Calculated properties

- GaN, complex of a Ga vacancy and an As-for-N substitution, charge -2, spin 1/2, about Cs symmetry, nucleus: Ga with 4 N at 1.87 to 2.00 Å, 3.93 Å from the atom with the most spin, mean of 2 alike: PBEsol on HSE06 geometries (remark: the isotropic part lacks core polarization) ⁶⁹Ga isotropic hyperfine coupling -13.2 MHz, b(⁶⁹Ga) (axial hf term, A∥ = a + 2b) 1.38 MHz